Simulation summary

At the PBE level, Cu5ZnAl3 [P-62m, #189] shows an atomic volume of 13.2 Å³/atom.

At the r²SCAN level, CsGaO2 [Imma, #74] shows an atomic volume of 21.1 Å³/atom.

According to r2SCAN+D4, AsTeI [P21/m, #11] has an atomic volume of 33.4 Å³/atom.

At the PBEsol level, Ti2NH [P21/m, #11] shows an atomic volume of 9.4 Å³/atom.

According to r2SCAN+rVV10, AgMgF3 [R-3c] has an atomic volume of 11.7 Å³/atom.

At the rev-vdW-DF2 level, PbSnS2 [Pmc21, #26] shows an atomic volume of 25.9 Å³/atom.

At the r2SCAN+rVV10 level, KSn2As2 [P63/mmc] shows an atomic volume of 28.0 Å³/atom.

According to r2SCAN+rVV10, Li3H2F [Immm, #71] has an atomic volume of 8.0 Å³/atom.

According to r²SCAN, LaY4Pd3 [P4/mmm, #123] has an atomic volume of 25.0 Å³/atom.

According to r2SCAN+rVV10, KGaTe2 [I4/mcm, #140] has an atomic volume of 31.5 Å³/atom.

According to r2SCAN+rVV10, Li2CuBr2Cl [P-3m1, #164] has an atomic volume of 21.8 Å³/atom.

According to r²SCAN, Na3HSe2 [R3c, #161] has an atomic volume of 23.7 Å³/atom.